Simulation summary

Q: What does r2SCAN+D3(BJ) give for Sn2S3Se (space group P-1)?
A: The calculated density is 4.783 g/cm³, the mean nearest-neighbour distance is 2.592 Å, the unit cell dimension a is 7.068 Å, the b is 7.103 Å and the c-axis lattice parameter is 7.398 Å.

Task: estimate the PBE0 result for chalcopyrite ZnSnP2 (ε_biax = +1% in the (110) plane).
Answer: calculated lowest direct bandgap 2.160 eV
Experimentally, unstrained ZnSnP2 (I-42d) has a band gap of 1.45 eV (298 K).

Q: What does SevenNet-l3i5 (machine-learned potential) give for the Pt-Au compound PtAu4 (space group Immm)?
A: The ΔHf is 0.03 eV atom⁻¹.

Task: estimate the r²SCAN result for ZrSnS4 (space group P-4m2) (remark: doubtful).
Answer: hole eff. mass (directional harmonic avg.) 0.755 m0